{"formula": "cubic Sr2RuAlO6", "sg": "Fm-3m", "xc": "DFT-HSE06", "remark": "not the ground state; without LO-TO splitting", "highest phonon wavenumber at q = 0 (without LO–TO splitting) [cm-1]": 841}
{"formula": "trigonal Sn2TiS3Se3", "sg": "P3m1", "xc": "r2SCAN+D3(BJ)", "remark": "without LO-TO splitting", "highest phonon wavenumber at q = 0 (without LO–TO splitting) [cm-1]": 345}
{"formula": "Rb2Li2Cd2Se3S", "sg": "C2", "xc": "DFT-PBEsol", "remark": "without LO-TO splitting", "highest phonon wavenumber at q = 0 (without LO–TO splitting) [cm-1]": 345}
{"formula": "rhombohedral Al7P2As3Sb2", "sg": "R3m", "xc": "DFT-PBEsol", "remark": "without LO-TO splitting", "highest phonon wavenumber at q = 0 (without LO–TO splitting) [cm-1]": 436}
{"formula": "trigonal Zr3SSeTe4", "sg": "P3m1", "case": "under biaxial strain of +2% in the (0001) plane, other dimensions fixed", "xc": "r2SCAN+rVV10", "remark": "without LO-TO splitting", "highest phonon wavenumber at q = 0 (without LO–TO splitting) [cm-1]": 271}
{"formula": "tetragonal LaYPd2", "sg": "P4/mmm", "xc": "DFT-PBEsol", "remark": "without LO-TO splitting", "highest phonon wavenumber at q = 0 (without LO–TO splitting) [cm-1]": 167}
{"formula": "tetragonal In4RhCu", "sg": "I422", "xc": "HSEsol", "remark": "without LO-TO splitting", "highest phonon wavenumber at q = 0 (without LO–TO splitting) [cm-1]": 218}
{"formula": "φ-AgIn2", "sg": "I4/mcm", "xc": "PET-MAD-S 1.6 (machine-learned potential)", "remark": "without LO-TO splitting", "highest phonon wavenumber at q = 0 (without LO–TO splitting) [cm-1]": 169}
{"formula": "Mg4RhPd2Au", "sg": "R-3m", "case": "+1% uniaxial strain along [0001]", "xc": "PET-MAD-S 1.6 (machine-learned potential)", "remark": "without LO-TO splitting", "highest phonon wavenumber at q = 0 (without LO–TO splitting) [cm-1]": 292}
{"formula": "rhombohedral Ti2Ru3Bi2", "sg": "R3m", "xc": "PET-MAD-S 1.6 (machine-learned potential)", "remark": "without LO-TO splitting", "highest phonon wavenumber at q = 0 (without LO–TO splitting) [cm-1]": 255}
{"formula": "tetragonal Ba2BeN2", "sg": "I4/mmm", "xc": "DFT (LDA)", "remark": "without LO-TO splitting", "highest phonon wavenumber at q = 0 (without LO–TO splitting) [cm-1]": 1216}
{"formula": "tetragonal SrPbCl4", "sg": "P4/mmm", "case": "at the lattice parameters of BaPbCl4", "xc": "DFT-PBEsol", "remark": "without LO-TO splitting", "highest phonon wavenumber at q = 0 (without LO–TO splitting) [cm-1]": 188}